{"formula": "tetragonal InAl4P3As2", "sg": "I-4m2, tetragonal", "xc": "LDA", "elastic stiffness coefficient c13 [GPa]": 60.23, "elastic stiffness coefficient c33 [GPa]": 115.5, "elastic stiffness coefficient c44 [GPa]": 53.65, "Poisson's ratio ν_H in the Hill approximation": 0.274, "empirical-model Hv [GPa]": 6.370, "longitudinal wave velocity of the polycrystalline aggregate [km s⁻¹]": 6.189}
{"formula": "Zr3FeRh2", "sg": "P4/mmm", "xc": "GGA-PBEsol", "elastic stiffness coefficient c13 [GPa]": 164.4, "elastic stiffness coefficient c33 [GPa]": 218.9, "elastic stiffness coefficient c44 [GPa]": 42.84, "largest atomic spin magnetic moment [μ_B]": 1.026, "Poisson's ratio ν_H in the Hill approximation": 0.404, "longitudinal wave velocity of the polycrystalline aggregate [km s⁻¹]": 4.919}
{"formula": "tetragonal ordered Mg0.5Cd0.5Sc", "sg": "P4/mmm, tetragonal", "xc": "HSE", "elastic stiffness coefficient c13 [GPa]": 58.73, "elastic stiffness coefficient c33 [GPa]": 72.47, "elastic stiffness coefficient c44 [GPa]": 68.75, "Poisson's ratio ν_H in the Hill approximation": 0.289, "longitudinal wave velocity of the polycrystalline aggregate [km s⁻¹]": 4.897, "shear sound speed (polycrystalline) [km s⁻¹]": 2.666}
{"formula": "ZrRuAu2", "sg": "P4/mmm", "xc": "GGA-PBEsol", "elastic stiffness coefficient c13 [GPa]": 163.1, "elastic stiffness coefficient c33 [GPa]": 272.0, "elastic stiffness coefficient c44 [GPa]": 110.7, "orientationally averaged unscreened plasma frequency [eV]": 2.502, "Drude plasma frequency for light polarized in the basal plane [eV]": 2.421, "c-axis unscreened plasma energy [eV]": 2.656}
{"formula": "trigonal InSiS3", "sg": "P-31m, trigonal", "xc": "LDA", "elastic stiffness coefficient c13 [GPa]": 10.32, "elastic stiffness coefficient c33 [GPa]": 32.40, "elastic stiffness coefficient c44 [GPa]": 6.88, "Poisson's ratio ν_H in the Hill approximation": 0.270}
{"formula": "tetragonal Ca2SeH2", "sg": "I4/mmm, tetragonal", "xc": "GGA-PBEsol", "elastic stiffness coefficient c13 [GPa]": 24.64, "elastic stiffness coefficient c33 [GPa]": 89.56, "elastic stiffness coefficient c44 [GPa]": 21.66, "Poisson's ratio ν_H in the Hill approximation": 0.259, "longitudinal wave velocity of the polycrystalline aggregate [km s⁻¹]": 5.290, "shear sound speed (polycrystalline) [km s⁻¹]": 3.015}
{"formula": "tetragonal TiAgZnCd", "sg": "P4mm, tetragonal", "xc": "GGA-PBEsol", "elastic stiffness coefficient c13 [GPa]": 93.84, "elastic stiffness coefficient c33 [GPa]": 140.3, "elastic stiffness coefficient c44 [GPa]": 66.69, "orientationally averaged unscreened plasma frequency [eV]": 4.781, "Drude plasma frequency for light polarized in the basal plane [eV]": 5.215, "c-axis unscreened plasma energy [eV]": 3.769}
{"formula": "CaLaS2", "sg": "P4/mmm", "xc": "r²SCAN", "elastic stiffness coefficient c13 [GPa]": 23.55, "elastic stiffness coefficient c33 [GPa]": 169.4, "elastic stiffness coefficient c44 [GPa]": 30.83, "Poisson's ratio ν_H in the Hill approximation": 0.253, "longitudinal wave velocity of the polycrystalline aggregate [km s⁻¹]": 5.636, "shear sound speed (polycrystalline) [km s⁻¹]": 3.242}
{"formula": "rhombohedral ordered InAs0.5Sb0.5", "sg": "R-3m, rhombohedral", "xc": "r²SCAN", "elastic stiffness coefficient c13 [GPa]": 48.17, "elastic stiffness coefficient c33 [GPa]": 89.26, "elastic stiffness coefficient c44 [GPa]": 35.24, "Poisson's ratio ν_H in the Hill approximation": 0.323, "longitudinal wave velocity of the polycrystalline aggregate [km s⁻¹]": 3.723, "shear sound speed (polycrystalline) [km s⁻¹]": 1.902}
{"formula": "rhombohedral Sc2GaC", "sg": "R3m, rhombohedral", "xc": "GGA-PBEsol", "elastic stiffness coefficient c13 [GPa]": 42.28, "elastic stiffness coefficient c33 [GPa]": 173.6, "elastic stiffness coefficient c44 [GPa]": 28.82, "orientationally averaged unscreened plasma frequency [eV]": 3.470, "Drude plasma frequency for light polarized in the basal plane [eV]": 4.053, "c-axis unscreened plasma energy [eV]": 1.806}
{"formula": "TaMoC2", "sg": "R3m", "xc": "GGA-PBEsol", "elastic stiffness coefficient c13 [GPa]": 238.2, "elastic stiffness coefficient c33 [GPa]": 674.3, "elastic stiffness coefficient c44 [GPa]": 200.5, "orientationally averaged unscreened plasma frequency [eV]": 5.023, "Drude plasma frequency for light polarized in the basal plane [eV]": 4.523, "c-axis unscreened plasma energy [eV]": 5.898}
{"formula": "tetragonal Al2GeSe", "sg": "I-42d, tetragonal", "xc": "LDA", "elastic stiffness coefficient c13 [GPa]": 46.34, "elastic stiffness coefficient c33 [GPa]": 97.70, "elastic stiffness coefficient c44 [GPa]": 43.45, "Poisson's ratio ν_H in the Hill approximation": 0.270, "longitudinal wave velocity of the polycrystalline aggregate [km s⁻¹]": 5.406, "shear sound speed (polycrystalline) [km s⁻¹]": 3.033}
{"formula": "NbRhPtAg", "sg": "I-4m2", "xc": "GGA-PBEsol", "elastic stiffness coefficient c13 [GPa]": 199.5, "elastic stiffness coefficient c33 [GPa]": 349.3, "elastic stiffness coefficient c44 [GPa]": 127.1, "orientationally averaged unscreened plasma frequency [eV]": 4.935, "Drude plasma frequency for light polarized in the basal plane [eV]": 4.525, "c-axis unscreened plasma energy [eV]": 5.666}
{"formula": "RuAgBi2O6", "sg": "R3", "xc": "GGA-PBEsol", "elastic stiffness coefficient c13 [GPa]": 57.95, "elastic stiffness coefficient c33 [GPa]": 58.87, "elastic stiffness coefficient c44 [GPa]": 28.54, "largest atomic spin magnetic moment [μ_B]": 0.296, "Poisson's ratio ν_H in the Hill approximation": 0.372, "longitudinal wave velocity of the polycrystalline aggregate [km s⁻¹]": 3.497}
{"formula": "trigonal Ca2Al2S2Se3", "sg": "P-3m1, trigonal", "xc": "rVV10", "elastic stiffness coefficient c13 [GPa]": 19.39, "elastic stiffness coefficient c33 [GPa]": 56.19, "elastic stiffness coefficient c44 [GPa]": 13.67, "Poisson's ratio ν_H in the Hill approximation": 0.284}
{"formula": "ZrAgSi", "sg": "P-6m2", "xc": "GGA-PBEsol", "elastic stiffness coefficient c13 [GPa]": 106.2, "elastic stiffness coefficient c33 [GPa]": 159.7, "elastic stiffness coefficient c44 [GPa]": 87.68, "orientationally averaged unscreened plasma frequency [eV]": 2.506, "Drude plasma frequency for light polarized in the basal plane [eV]": 2.228, "c-axis unscreened plasma energy [eV]": 2.986}
{"formula": "tetragonal PdNiCuAl", "sg": "I-4m2, tetragonal", "xc": "GGA-PBEsol", "elastic stiffness coefficient c13 [GPa]": 164.1, "elastic stiffness coefficient c33 [GPa]": 222.3, "elastic stiffness coefficient c44 [GPa]": 105.3, "orientationally averaged unscreened plasma frequency [eV]": 6.400, "Drude plasma frequency for light polarized in the basal plane [eV]": 5.367, "c-axis unscreened plasma energy [eV]": 8.078}
{"formula": "rhombohedral Ti2PtN", "sg": "R-3m, rhombohedral", "xc": "GGA-PBEsol", "elastic stiffness coefficient c13 [GPa]": 153.2, "elastic stiffness coefficient c33 [GPa]": 448.4, "elastic stiffness coefficient c44 [GPa]": 90.42, "orientationally averaged unscreened plasma frequency [eV]": 4.218, "Drude plasma frequency for light polarized in the basal plane [eV]": 4.916, "orientation-averaged ρλ product [10⁻¹⁶ Ω m²]": 11.99}
{"formula": "rhombohedral InAl6P7", "sg": "R3m, rhombohedral", "xc": "r²SCAN", "elastic stiffness coefficient c13 [GPa]": 44.78, "elastic stiffness coefficient c33 [GPa]": 172.8, "elastic stiffness coefficient c44 [GPa]": 42.38, "Poisson's ratio ν_H in the Hill approximation": 0.265, "empirical-model Hv [GPa]": 7.298, "longitudinal wave velocity of the polycrystalline aggregate [km s⁻¹]": 7.408}
{"formula": "tetragonal Cs2PbCl2At2", "sg": "I4/mmm, tetragonal", "xc": "LDA", "elastic stiffness coefficient c13 [GPa]": 6.32, "elastic stiffness coefficient c33 [GPa]": 34.56, "elastic stiffness coefficient c44 [GPa]": 0.92, "Poisson's ratio ν_H in the Hill approximation": 0.367}
{"formula": "La2RhTe", "sg": "R-3m", "xc": "GGA-PBEsol", "elastic stiffness coefficient c13 [GPa]": 51.38, "elastic stiffness coefficient c33 [GPa]": 103.6, "elastic stiffness coefficient c44 [GPa]": 32.32, "Poisson's ratio ν_H in the Hill approximation": 0.319, "longitudinal wave velocity of the polycrystalline aggregate [km s⁻¹]": 3.753, "shear sound speed (polycrystalline) [km s⁻¹]": 1.934}
{"formula": "tetragonal RhPt2Pd", "sg": "P4/mmm, tetragonal", "xc": "HSE", "elastic stiffness coefficient c13 [GPa]": 224.0, "elastic stiffness coefficient c33 [GPa]": 297.9, "elastic stiffness coefficient c44 [GPa]": 77.89, "Poisson's ratio ν_H in the Hill approximation": 0.391, "longitudinal wave velocity of the polycrystalline aggregate [km s⁻¹]": 4.382, "shear sound speed (polycrystalline) [km s⁻¹]": 1.852}
{"formula": "rhombohedral Y2PdTe", "sg": "R-3m, rhombohedral", "xc": "GGA-PBEsol", "elastic stiffness coefficient c13 [GPa]": 56.60, "elastic stiffness coefficient c33 [GPa]": 108.3, "elastic stiffness coefficient c44 [GPa]": 34.67, "orientationally averaged unscreened plasma frequency [eV]": 3.046, "Drude plasma frequency for light polarized in the basal plane [eV]": 2.935, "c-axis unscreened plasma energy [eV]": 3.255}
{"formula": "Cs2KRbS2", "sg": "P-4m2", "xc": "GGA-PBEsol", "elastic stiffness coefficient c13 [GPa]": 10.47, "elastic stiffness coefficient c33 [GPa]": 29.53, "elastic stiffness coefficient c44 [GPa]": 4.36, "Poisson's ratio ν_H in the Hill approximation": 0.339, "longitudinal wave velocity of the polycrystalline aggregate [km s⁻¹]": 2.796, "shear sound speed (polycrystalline) [km s⁻¹]": 1.379}
{"formula": "rhombohedral ordered ZnSe0.4Te0.6", "sg": "R3m, rhombohedral", "xc": "GGA-PBEsol", "elastic stiffness coefficient c13 [GPa]": 32.32, "elastic stiffness coefficient c33 [GPa]": 101.3, "elastic stiffness coefficient c44 [GPa]": 22.08, "Poisson's ratio ν_H in the Hill approximation": 0.300, "longitudinal wave velocity of the polycrystalline aggregate [km s⁻¹]": 3.979, "shear sound speed (polycrystalline) [km s⁻¹]": 2.126}
{"formula": "trigonal RbCsZn2As2", "sg": "P-3m1, trigonal", "xc": "HSE", "elastic stiffness coefficient c13 [GPa]": 7.64, "elastic stiffness coefficient c33 [GPa]": 48.31, "elastic stiffness coefficient c44 [GPa]": 13.88, "Poisson's ratio ν_H in the Hill approximation": 0.216, "longitudinal wave velocity of the polycrystalline aggregate [km s⁻¹]": 3.667, "shear sound speed (polycrystalline) [km s⁻¹]": 2.208}
{"formula": "tetragonal Cu2GaScS4", "sg": "I-42m, tetragonal", "xc": "GGA-PBEsol", "elastic stiffness coefficient c13 [GPa]": 71.64, "elastic stiffness coefficient c33 [GPa]": 94.87, "elastic stiffness coefficient c44 [GPa]": 20.29, "Poisson's ratio ν_H in the Hill approximation": 0.410}
{"formula": "hexagonal RuB", "sg": "P-6m2, hexagonal", "xc": "r²SCAN", "elastic stiffness coefficient c13 [GPa]": 166.9, "elastic stiffness coefficient c33 [GPa]": 761.6, "elastic stiffness coefficient c44 [GPa]": 170.0, "Poisson's ratio ν_H in the Hill approximation": 0.252, "longitudinal wave velocity of the polycrystalline aggregate [km s⁻¹]": 7.949, "shear sound speed (polycrystalline) [km s⁻¹]": 4.579}
{"formula": "trigonal Cs2AgRhH6", "sg": "P-3m1, trigonal", "xc": "GGA-PBEsol", "elastic stiffness coefficient c13 [GPa]": 1.09, "elastic stiffness coefficient c33 [GPa]": 122.4, "elastic stiffness coefficient c44 [GPa]": 2.77, "Poisson's ratio ν_H in the Hill approximation": 0.304}
{"formula": "Sr2SCl2", "sg": "R-3m", "xc": "rev-vdW-DF2", "elastic stiffness coefficient c13 [GPa]": 11.12, "elastic stiffness coefficient c33 [GPa]": 21.18, "elastic stiffness coefficient c44 [GPa]": 7.29, "Poisson's ratio ν_H in the Hill approximation": 0.268}
{"formula": "trigonal BTeF", "sg": "P3m1, trigonal", "xc": "rev-vdW-DF2", "elastic stiffness coefficient c13 [GPa]": 5.09, "elastic stiffness coefficient c33 [GPa]": 27.34, "elastic stiffness coefficient c44 [GPa]": 8.08, "Poisson's ratio ν_H in the Hill approximation": 0.197}
{"formula": "tetragonal WCu2Ni", "sg": "I4/mmm, tetragonal", "xc": "GGA-PBEsol", "elastic stiffness coefficient c13 [GPa]": 220.1, "elastic stiffness coefficient c33 [GPa]": 252.2, "elastic stiffness coefficient c44 [GPa]": 149.5, "Poisson's ratio ν_H in the Hill approximation": 0.359, "longitudinal wave velocity of the polycrystalline aggregate [km s⁻¹]": 5.129, "shear sound speed (polycrystalline) [km s⁻¹]": 2.407}